DFT results

- Al7BN8 [Cm, monoclinic], substitutional C on the N site, ordered alloy, 2a site coordinated by 1 B and 3 Al at an average distance of 1.83 Å: r2SCAN with HSE06 band edges (remark: the host's gap may be too narrow; this method missed its lab check) (2+/0) defect level above the top of the valence band 1.25 eV, (2+/0) defect level below the bottom of the conduction band 3.84 eV, (0/1−) defect level above the top of the valence band 1.80 eV, (0/1−) defect level below the bottom of the conduction band 3.28 eV